First-principles data

Rh2Pb3 (space group R-3c); DFT (r2SCAN); calculated density 11.56 g/cm^3; decomposition energy ΔEd (compound minus competing phases) 32 meV atom⁻¹; atomisation energy per atom 3.97 eV per atom; total density of states (TDOS) at EF 0.61 per eV per atom
Pr2Ni3Ge5 (space group Ibam); DFT (r2SCAN); calculated density 7.89 g/cm^3; decomposition energy ΔEd (compound minus competing phases) 12 meV atom⁻¹; total density of states (TDOS) at EF 0.30 per eV per atom
AlMg₂Sm₃ (space group #164); DFT (r2SCAN); calculated density 5.39 g/cm^3; total density of states (TDOS) at EF 0.97 per eV per atom
double perovskite CoSr₂TeO₆; r²SCAN+U; calculated density 6.02 g/cm^3; decomposition energy ΔEd (compound minus competing phases) -42 meV atom⁻¹